First-principles data

Cs2NdYTe4 (#10) by DFT-r2SCAN → mass density 5.11 g/cm³, E_compound − E_competing phases 3 meV per atom
W3Se10 (C2) by r²SCAN+rVV10 → E_form -0.39 eV/atom
BaCaLaAlSe5 (#69) by r²SCANh → computed E_gap 2.12 eV
AgTaTeO6 (#149) by DFT-HSE06 → computed E_gap 2.49 eV
Sc6Rh16Si7 (#225) by DFT-r2SCAN → bulk modulus B 199 GPa
Cs5LaBi4Te10 (C2/m) by r²SCAN+rVV10 → modulus of rigidity 15 GPa, elastic modulus 39 GPa
Ti6C5N2 (#164) by r²SCAN+rVV10 → mass density 4.80 g/cm³, cohesion energy 6.97 eV/atom, electronic density of states at the Fermi level N(EF) 0.157 per eV per atom
TaTc24Ge4 (I-43m), (110) surface by DFT-r2SCAN → surface energy per unit area 2.55 J m-2
Ca2Ti5O9 (#1) by r²SCAN+U → modulus of rigidity 84 GPa, elastic modulus 216 GPa
Ba11Sb4Te5 (#9), neutral Te vacancy, in the tellurium-rich limit by r²SCAN+rVV10 → defect formation enthalpy ΔHf 4.40 eV
LiAlB8 (#31) by DFT-r2SCAN → magnetic moment per atom 0.00 μ_B/atom
Bi5SbO8(NO3)4 (#3) by optB86b-vdW → mass density 6.63 g/cm³, E_compound − E_competing phases 40 meV per atom